Formula, Symmetry, System, Functional, Remark, Substitution energy [eV]
TlMnAlF₆, No. 149, "chlorine incorporated on the fluorine sublattice, 1 of 18 replaced", LDA, doubtful: it includes the strain energy of another functional's geometry, 2.19
InGaAl₂P₄, No. 82, "germanium incorporated on the aluminum sublattice (site 2 of 2), 1 of 10 replaced", r2SCAN+rVV10, -, 2.44
SnF3, Fm-3m, "Al substituting for Sn (site 2 of 2), 1 in 8", PBEsol, -, -2.35
RuAl2, I4/mmm, "Sb substituting for Al, 1 in 32", HSE06, doubtful: it includes the strain energy of another functional's geometry, 2.90
La₄InTe₃, No. 139, "lead incorporated on the indium sublattice, 1 of 4 replaced", r2SCAN, -, -0.69
La₂Pt₂Ge₃, No. 11, "calcium incorporated on the lanthanum sublattice (9-fold site), 1 of 8 replaced", PBEsol, -, 0.90
La₈Rh₃Co, No. 166, "zirconium incorporated on the lanthanum sublattice (next to 3 Rh), 1 of 16 replaced", PBEsol, -, 0.66
Ta2WN3, P3, "Ti substituting for W, 1 in 6", r2SCAN, -, -4.75
CdRh2O4, I41/amd, "Pt substituting for Rh, 1 in 8", SCAN, doubtful: it includes the strain energy of another functional's geometry, 2.19
Mg₄Y₅Ag, No. 123, "hafnium incorporated on the yttrium sublattice (site 3 of 3), 1 of 20 replaced", GAM, doubtful: it includes the strain energy of another functional's geometry, 1.20
ScGeTe3, -, "Se substituting for Te (next to 3 Ge and 3 Sc) in a sheet, 1 in 12", HSE06, -, -0.61
Co₂NiAl, No. 123, "tin incorporated on the aluminum sublattice, 1 of 8 replaced", PET-OMat-S (machine-learned potential), -, 1.30
NbPt12Al3, P4/mmm, "Si substituting for Al (site 2 of 2), 1 in 6", r2SCAN+SOC, doubtful: it includes the strain energy of another functional's geometry, 1.46
HfRhCuAl, F-43m, "Zr substituting for Hf, 1 in 8", SG4, -, 0.07
Hf₂Si, No. 140, "silver incorporated on the hafnium sublattice, 1 of 16 replaced", PBEsol, -, 2.32
KIBr₂, No. 166, "selenium incorporated on the bromine sublattice, 1 of 14 replaced", HSE06, -, 1.68